## white tin (Sn), (001) surface plane
r2SCAN meta-GGA results
γ_surf: 0.48 J/m2
lab value: Sn (I41/amd): mean surface energy 0.68 J/m² (solid at melting point)

## Ba3Ca3Sb2N2 (P6_3/mmc, #194)
HSE06, with r2SCAN's spin-orbit correction results
theoretical photodiode band gap: 1.32 eV

## Ca3AlN3 (P21/c), temperature: 300, grain: 20
Boltzmann equation in PET-MAD, on a structure that the potential relaxed and DFT didn't results
off-diagonal fraction κ_OD/κ_L at 300 K (phonon Boltzmann transport, MLFF): 22.31 %
relative weight of the four-phonon channel in the scattering of phonons that carry heat, from MLIP-based Boltzmann transport at 300 K: 5.7 %
phonon MFP at 50% of cumulative κ_L at 300 K from the Boltzmann transport equation with an MLIP: 18.6 nm
MLIP lattice thermal conductivity in the a direction at 300 K from the phonon BTE: 3.23 W/mK
MLIP-BTE κ_l ∥ b at 300 K: 3.22 W/mK
κ_L along c at 300 K (MLIP-BTE): 3.15 W/mK

## Th3Cd2C (Cmmm, #65)
r2SCAN meta-GGA results
E_form: -0.29 eV atom⁻¹

## Bi2Sn2Te5 (P-3m1, #164)
HSE06+D3 results
average volume per atom: 31.4 Å³/atom

## CsInS2 (C2/c)
r2SCAN meta-GGA results
ρ: 4.00 g/cc
E_hull (compound itself excluded from the hull): -70 meV atom⁻¹
atomization energy per atom: 3.45 eV atom⁻¹

## CaAu4Si2 (Cmmm, #65)
r2SCAN meta-GGA results
ρ: 11.29 g/cc
E_hull (compound itself excluded from the hull): -9 meV atom⁻¹
atomization energy per atom: 4.00 eV atom⁻¹
density of states at the Fermi energy: 0.37 per eV per atom

## Li2HgBi (311) surface (F-43m, #216)
r2SCAN+rVV10 results
remark: perhaps lowered by a distortion
γ_surf: 0.06 J/m2

## Ag2CuSbSe4 (I-42m, #121)
r2SCAN+rVV10 results
ρ: 5.88 g/cc
E_hull (compound itself excluded from the hull): 58 meV atom⁻¹
atomization energy per atom: 3.14 eV atom⁻¹
density of states at the Fermi energy: 0.12 per eV per atom

## Mo9NiSi6 (I-42m)
r2SCAN meta-GGA results
width of the photon-energy interval showing hyperbolic behaviour: 0.00 eV
chroma C*: 5
lightness L*: 80.3
a* value: 2
CIELAB b*: 5
plasma energy (minimum over polarisation directions): 1.99 eV

## Sr2CuGaO3S (P4/nmm, #129)
r2SCAN meta-GGA results
E_form: -2.21 eV atom⁻¹

## Na2TeO3 (P21/c), gap: HSE06, wavelength: 589, thickness: 500
r2SCAN meta-GGA results
theoretical E_P at the smallest direct gap: 0.24 eV